formula, symmetry, functional, highest Γ-point phonon frequency including LO–TO splitting [1/cm]
Mg2V3S5, C2/m, "r2SCAN, with HSE06's ε∞", 397